compound & case & method & remark & change in the cell's outward dipole (with the products adsorbed, from the surface before the step) [e Å] \\
\hline
amorphous HfO$_2$ with no terminating surface groups & reaction HfCl4 → HfCl3* + Cl* (dissociative adsorption), computational cell spanning 1.19 nm^2 & r2SCAN+rVV10 & one patch of a glass that a learned potential made & -0.49 \\